Simulation summary

* •Ge(Ge)_3 with added OH near the interface between Al$_2$O$_3$ and Ge(001), 0.3 Å beneath the top (001) surface of Ge in contact with Al$_2$O$_3$, interface 1: HISS (remark: one site in one model; includes a wider rearrangement of the stack; the site was built around H, so may be tight; a lower structure may be missing; the passivant also bonds to other atoms; not checked against measurements) passivation ΔE referenced to molecular O$_2$ and H$_2$, midgap Fermi level of Ge, negative if exothermic -2.30 eV, H$_2$O passivation energy E$_{pass}$ with 1/2 H$_2$ evolved (E$_F$ = E$_v$ + E$_g$/2 of Ge, exothermic if negative) 0.45 eV